Crystal  Case  Functional  Remark  Result
aqueous cleavage of the Ga-O bond of Ga(OH)2(H2O)-OZn(OH)(H2O)2 (a cluster model of an oxide of In, Ga, Zn or Sn, such as IGZO or ITO) by acid hydrolysis with H3O⁺  microsolvated by 3 additional H2O, c(etchant) = 1 mol/L, bond hydrolysis  PBE0-D3(BJ)/SMD//B3LYP-D4  this method missed its lab check; the change with temperature is unreliable; the metal has fewer neighbors than in many solids, so may react far more easily than its film; the metal may hold too few waters; ωB97M-V's barriers on metals are below measured ones; forms with a further bridge, which can be much lower, were left out  log10 of the Eyring rate per bond in s⁻¹ (80 °C, 1 mol/L of etchant) 2.4; log10 of the Eyring rate per bond in s⁻¹ (160 °C, 1 mol/L of etchant) 4.3
the aqueous cleavage of the Si-N bond of Si(CH3)(NH2)2-NHSiH3 (a cluster model of SiCN) by water (helped by NH3)  3 further explicit waters, etchant at 1 mol/L, associative path  r²SCAN-D4/SMD//B3LYP-D4  this method missed its lab check; the change with temperature is unreliable; ωB97M-V's Si-N barriers are far below those from measured etch rates  log10 of the Eyring rate per bond in s⁻¹ (80 °C, 1 mol/L of etchant) 1.4
H₃PO₄-facilitated splitting of the Si–N linkage of Si(NH₂)₂F-NH₂ (a molecular model of silicon nitride) by water in aqueous media  with 3 extra explicit water molecules and 1 M etchant, via an associative route  PBE0-D3(BJ)/SMD//B3LYP-D4  this method missed its lab check; the change with temperature is unreliable; another of the molecules may react from a side branch more easily; ωB97M-V's Si-N barriers are far below those from measured etch rates  log10 of the Eyring rate per bond in s⁻¹ (80 °C, 1 mol/L of etchant) 5.2; log10 of the Eyring rate per bond in s⁻¹ (160 °C, 1 mol/L of etchant) 6.5
Si–Si bond cleavage in the silicon cluster model Si(SiH₃)F₂-SiH₃ by HF₂⁻ in the presence of NH₄⁺ in aqueous solution  associative mechanism, 3 additional explicit waters, preformed etchant complex at 1 mol/L  r²SCAN-D4/SMD//B3LYP-D4  this method missed its lab check; the change with temperature is unreliable; rough, as its top isn't a saddle; B3LYP-D4 and ωB97M-V disagree, so the saddle may be misplaced  log10 of the Eyring rate per bond in s⁻¹ (80 °C, 1 mol/L of preassociated etchant) 2.0
the aqueous oxidation of the Ga-As bond of Ga(OH)2(H2O)-AsH2 (a cluster model of GaAs) by H2O2  3 further explicit waters, etchant at 1 mol/L, multistep oxidation  ωB97M-V/SMD//B3LYP-D4  this method missed its lab check; B3LYP-D4 and ωB97M-V disagree, so the saddle may be misplaced; probably too high, as this functional overestimates saddles with a long O-O bond; the metal has fewer neighbors than in many solids, so may react far more easily than its film; the metal may hold too few waters; ωB97M-V's barriers on metals are below measured ones  log10 of the Eyring rate per bond in s⁻¹ (25 °C, 1 mol/L of etchant) -8.3
the aqueous cleavage of the Ge-O bond of Ge(OH)F2-OSiH3 (a cluster model of SiGe's oxide) by OH⁻  3 further explicit waters, etchant at 1 mol/L, associative path  LC-ωPBE-D3(BJ)/SMD//B3LYP-D4  this method missed its lab check; the change with temperature is unreliable  log10 of the Eyring rate per bond in s⁻¹ (80 °C, 1 mol/L of etchant) 4.4
Si–H bond-breaking reaction of the model silicon cluster SiH(SiH₃)F-H with HF₂⁻ in water  with 3 extra explicit water molecules and 1 M etchant, via an associative route  DLPNO-CCSD(T)/CBS//B3LYP-D4 plus ωB97M-V/SMD solvation  this method missed its lab check; the change with temperature is unreliable  log10 of the Eyring rate per bond in s⁻¹ (80 °C, 1 mol/L of etchant) 2.6
aqueous cleavage of the Ge-O bond of Ge(GeH3)2(OH)-OGeH3 (a cluster model of germanium's native oxide) by water  extra explicit H2O: 3, medium: pure water, mechanism: direct with no adduct  r²SCAN-D4/SMD//B3LYP-D4  this method missed its lab check; the change with temperature is unreliable  log10 of the Eyring rate per bond in s⁻¹ (80 °C, in pure water) -0.5; log10 of the Eyring rate per bond in s⁻¹ (160 °C, in pure water) 0.2
aqueous Ge-O scission with the HF/H₃O⁺ pair as the etchant (Ge(OGeH₃)₂(OH)-OGeH₃ cluster for GeO₂)  associative mechanism, 3 additional explicit waters, preformed etchant complex at 1 mol/L  ωB97M-V/C-PCM//B3LYP-D4  this method missed its lab check; the change with temperature is unreliable  log10 of the Eyring rate per bond in s⁻¹ (80 °C, 1 mol/L of preassociated etchant) 6.1
the aqueous cleavage of the Sn-O bond of SnF3-OSi(OH)3 (a cluster model of a silicate of Sn) by H2O2 (keeping its O-O bond)  3 further explicit waters, etchant at 1 mol/L, a path on which the metal first binds the new group  r²SCAN-D4/SMD//B3LYP-D4  this method missed its lab check; the change with temperature is unreliable; the metal has fewer neighbors than in many solids, so may react far more easily than its film; the metal may hold too few waters; ωB97M-V's barriers on metals are below measured ones; forms with a further bridge, which can be much lower, were left out  log10 of the Eyring rate per bond in s⁻¹ (80 °C, 1 mol/L of etchant) 4.5
Si–N bond scission by aqueous HF/HCl in the SiN_x model cluster Si(NHSiH₃)₂(NH₂)-NHSiH₃  associative mechanism, 3 additional explicit waters, preformed etchant complex at 1 mol/L  r²SCAN-D4/SMD//B3LYP-D4  this method missed its lab check; the change with temperature is unreliable; ωB97M-V's Si-N barriers are far below those from measured etch rates  log10 of the Eyring rate per bond in s⁻¹ (80 °C, 1 mol/L of preassociated etchant) 8.9
F⁻-mediated splitting of Si(OH)F₂-OSiH₃ (SiO₂ model cluster) at its Si–O bond under aqueous conditions  with 4 extra explicit water molecules and 1 M etchant, via an associative route  LC-ωPBE-D3(BJ)/SMD//B3LYP-D4  this method missed its lab check; the change with temperature is unreliable  log10 of the Eyring rate per bond in s⁻¹ (80 °C, 1 mol/L of etchant) 3.8
reaction of Si(NHSiH₃)(NH₂)₂-NH₂ (cluster model of silicon nitride) with HO₂⁻ in water that cleaves the Si-N bond of the cluster while leaving the O-O bond of HO₂⁻ intact  with 3 extra explicit water molecules and 1 M etchant, via an associative route  ωB97M-V/C-PCM//B3LYP-D4  this method missed its lab check; the change with temperature is unreliable; ωB97M-V's Si-N barriers are far below those from measured etch rates  log10 of the Eyring rate per bond in s⁻¹ (80 °C, 1 mol/L of etchant) 4.6
Si–H bond-breaking reaction of the model silicon cluster SiH(SiH₃)F-H with OH⁻ in water  with 3 extra explicit water molecules and 1 M etchant, via an associative route  r²SCAN-D4/SMD//B3LYP-D4  this method missed its lab check; the change with temperature is unreliable; another path, with a much lower barrier, may be taken instead; rough, as its top isn't a saddle  log10 of the Eyring rate per bond in s⁻¹ (80 °C, 1 mol/L of etchant) 7.4
attack of H₃PO₄(aq) that breaks the Si–N bond of SiF₃-NHSiH₃ (a cluster representing silicon nitride)  1 extra explicit H2O, 1 M etchant, associative mechanism  ωB97M-V/C-PCM//B3LYP-D4  this method missed its lab check; the change with temperature is unreliable; ωB97M-V's Si-N barriers are far below those from measured etch rates  log10 of the Eyring rate per bond in s⁻¹ (80 °C, 1 mol/L of etchant) 6.3; log10 of the Eyring rate per bond in s⁻¹ (160 °C, 1 mol/L of etchant) 6.4
Mo–O bond cleavage in MoO₂(OH)-OMoO₂OH (a cluster model of MoO₃) by OH⁻ in aqueous solution  microsolvated by 3 additional H2O, c(etchant) = 1 mol/L, bond hydrolysis  DLPNO-CCSD(T)/CBS//B3LYP-D4 plus ωB97M-V/SMD solvation  this method missed its lab check; the change with temperature is unreliable; the metal has fewer neighbors than in many solids, so may react far more easily than its film; the metal may hold too few waters; ωB97M-V's barriers on metals are below measured ones; forms with a further bridge, which can be much lower, were left out  log10 of the Eyring rate per bond in s⁻¹ (80 °C, 1 mol/L of etchant) 5.9
oxidation of the Ge–Si bond in GeH₂(SiH₃)-SiH₃ (a cluster model of SiGe) by aqueous H₂O₂ in the presence of HCl  extra explicit H2O: 3, etchant: 1 M and preassociated, oxidation: single-step  ωB97M-V/SMD//B3LYP-D4  this method missed its lab check; the change with temperature is unreliable; ωB97M-V's barriers for Ge and SiGe are far above those from measured etch rates  log10 of the Eyring rate per bond in s⁻¹ (80 °C, 1 mol/L of preassociated etchant) -8.1
hydrolytic splitting of the Ge–Ge bond of the Ge model cluster GeH(OH)₂-GeH₃ in water with the help of NH₃  with 3 extra explicit water molecules and 1 M etchant, via an associative route  PBE0-D3(BJ)/SMD//B3LYP-D4  this method missed its lab check; the change with temperature is unreliable; ωB97M-V's barriers for Ge and SiGe are far above those from measured etch rates  log10 of the Eyring rate per bond in s⁻¹ (80 °C, 1 mol/L of etchant) -3.4
cleavage of the Ge-H bond in GeH₂(GeH₃)-H (Ge cluster model) by aqueous NH₂O⁻  with 3 extra explicit water molecules and 1 M etchant, via an associative route  r²SCAN-D4/SMD//B3LYP-D4  this method missed its lab check; the change with temperature is unreliable; ωB97M-V's barriers for Ge and SiGe are far above those from measured etch rates  log10 of the Eyring rate per bond in s⁻¹ (80 °C, 1 mol/L of etchant) -6.4
Si-H bond of Si(OSiH₃)(SiH₃)₂-H, a model cluster for native silicon oxide, oxidized by aqueous H₂O₂ with added HF  3 extra explicit H2O, preassociated etchant at 1 mol/L, multistep oxidation  LC-ωPBE-D3(BJ)/SMD//B3LYP-D4  this method missed its lab check; the change with temperature is unreliable  log10 of the Eyring rate per bond in s⁻¹ (80 °C, 1 mol/L of preassociated etchant) -7.6
Si–N bond cleavage in water of the SiON model cluster Si(OSiH₃)(NH₂)₂–NHSiH₃ by two equivalents of HF  associative mechanism, 3 additional explicit waters, preformed etchant complex at 1 mol/L  ωB97M-V/C-PCM//B3LYP-D4  this method missed its lab check; the change with temperature is unreliable; probably overstates the barrier, as another protonated group would leave first; another path, with a much lower barrier, may be taken instead; ωB97M-V's Si-N barriers are far below those from measured etch rates  log10 of the Eyring rate per bond in s⁻¹ (80 °C, 1 mol/L of preassociated etchant) 8.8
aqueous-phase hydrolysis of the Al-Sb linkage by H₃O⁺ in the Al(OH)₂(H₂O)-SbH₂ cluster representing AlSb  microsolvated by 3 additional H2O, c(etchant) = 1 mol/L, bond hydrolysis  ωB97M-V/C-PCM//B3LYP-D4  this method missed its lab check; the change with temperature is unreliable; the metal has fewer neighbors than in many solids, so may react far more easily than its film; the metal may hold too few waters; ωB97M-V's barriers on metals are below measured ones  log10 of the Eyring rate per bond in s⁻¹ (80 °C, 1 mol/L of etchant) 8.5; log10 of the Eyring rate per bond in s⁻¹ (160 °C, 1 mol/L of etchant) 7.6
aqueous oxidation of the Si-Si bond of SiH₂(SiH₃)-SiH₃ (a silicon cluster model) by H₂O₂ with H₃O⁺  extra explicit H2O: 3, etchant: 1 M and preassociated, oxidation: single-step  r²SCAN-D4/SMD//B3LYP-D4  this method missed its lab check; the change with temperature is unreliable; another saddle is lower in this method  log10 of the Eyring rate per bond in s⁻¹ (80 °C, 1 mol/L of preassociated etchant) -2.8
solution-phase Si-Si bond oxidation of Si(OH)₃-SiH₂F (Si cluster model, oxidizer: H₂O₂, solvent: water)  stepwise oxidative pathway, 1 M etchant, 3 added explicit waters  LC-ωPBE-D3(BJ)/SMD//B3LYP-D4  this method missed its lab check; the change with temperature is unreliable  log10 of the Eyring rate per bond in s⁻¹ (80 °C, 1 mol/L of etchant) -0.7